SiO2 on Si(001) (model 2), Si atom (bonded to 1 H at 1.48 Å and 4 O at 1.69 to 1.81 Å; bonded to the added H; 2.6 Å into the amorphous SiO2 from the interface) at interstitial H (charge -1; 3.8 Å into the amorphous SiO2 from the interface) in a stack; HSE06 (remark: one small model of the interface); q_Si (IAO, ground state) 1.52 e